Calculated properties

Mg₅Rh₃ [Cmmm, no. 65] was studied in r²SCAN, where its width of the energy range where the principal components of Re ε differ in sign equals 0.00 eV and its mean interband ε″ (800–2500 nm) equals 48.
Within r²SCAN, YZn₅Ga₂ [Immm, no. 71] is found to have a width of the energy range where the principal components of Re ε differ in sign of 0.00 eV and a mean interband ε″ (800–2500 nm) of 38.
Within r²SCAN, Y₄In₅Ga₂ [P2/m, no. 10] is found to have a width of the energy range where the principal components of Re ε differ in sign of 0.00 eV and a mean interband ε″ (800–2500 nm) of 37.
Ni₅Si₃ [I4cm, no. 108] was studied in r²SCAN, where its width of the energy range where the principal components of Re ε differ in sign equals 0.00 eV and its mean interband ε″ (800–2500 nm) equals 31.
Within r²SCAN, CaCu₂ZnGa [Imm2, no. 44] is found to have a width of the energy range where the principal components of Re ε differ in sign of 0.00 eV and a mean interband ε″ (800–2500 nm) of 40.
Within r²SCAN, FeCo₂Zn [P4/mmm, no. 123] is found to have a width of the energy range where the principal components of Re ε differ in sign of 0.00 eV and a mean interband ε″ (800–2500 nm) of 35.
Zr₃FeRh₂ [P4/mmm, no. 123] was studied in r²SCAN, where its width of the energy range where the principal components of Re ε differ in sign equals 0.00 eV and its mean interband ε″ (800–2500 nm) equals 34.
Ca₂Ag₃InGa₄ [P-4m2, no. 115] was studied in r²SCAN, where its width of the energy range where the principal components of Re ε differ in sign equals 0.00 eV and its mean interband ε″ (800–2500 nm) equals 32.